r2SCAN gives a lithium atom occupying a silver lattice site in chalcopyrite silver aluminium telluride (1 in 8) a cell length a of 6.378 angstrom, a c-axis length of 12.06 angstrom, an average distance from the impurity site to the 4 nearest atoms of 2.761 angstrom and an atomic volume change ΔΩ/Ω$_0$ of -0.252 %.
r2SCAN+D3(BJ)-ATM predicts that a neutral palladium vacancy defect in Cu1 Ga1 O4 Pd1 [Imma] (28-atom cell, from the pure elements) (remark: doubtful: it includes the strain energy of another functional's geometry) has a ΔE$_f$ of 2.0 eV.
r2SCAN predicts that a neutral hydrogen interstitial in Mn1 Pt3 Sb8 [R-3] (24-atom cell) (remark: not the ground state; doubtful: the result may have an error that comes from the set-up or the analysis) has a max. atomic spin moment m$_s$ of 3.600 μ_B.
r2SCAN+rVV10 predicts that C2 O1 Zr4 [C2/m] has a V/N of 14 Å³/atom.